First-principles data

Task: estimate the DFT-PBEsol result for a two-dimensional crystal of TaSnSe4.
Answer: work function 5.29 eV

Task: estimate the DFT-PBEsol result for a sheet of Ge2Al2S5 (remark: doubtful).
Answer: work function 5.38 eV

Task: estimate the DFT-PBE result for a two-dimensional crystal of PTeAsSe2 (+1.5% uniaxial strain in its plane, at right angles to a shortest lattice vector).
Answer: work function 4.65 eV

Task: estimate the AM05 result for a two-dimensional crystal of HfTiS2Se2 (remark: doubtful).
Answer: work function 5.44 eV

Q: What does r2SCAN+SOC give for a sheet of TiMoTe4 (on the lattice of WMoTe4)?
A: The work function is 4.98 eV.

Q: What does DFT-PBEsol give for a sheet of NbSe2?
A: The work function is 5.57 eV.

Task: estimate the DFT-PBE result for a sheet of WNbSSe3 (remark: doubtful).
Answer: work function 5.37 eV

Task: estimate the DFT-PBEsol result for a two-dimensional crystal of WMoO6 (+0.8% biaxial strain in its plane) (remark: doubtful).
Answer: work function 8.72 eV

Task: estimate the DFT-PBE result for a two-dimensional crystal of MgCuCl4.
Answer: work function 6.81 eV

Task: estimate the LAK result for a two-dimensional crystal of HfMoTe4 (-0.8% biaxial strain in its plane).
Answer: work function 5.25 eV

Task: estimate the DFT-PBE result for a two-dimensional crystal of TiSnS4 (remark: doubtful).
Answer: work function 6.42 eV

Q: What does DFT-PBE give for a two-dimensional crystal of MoSnS4?
A: The work function is 5.76 eV.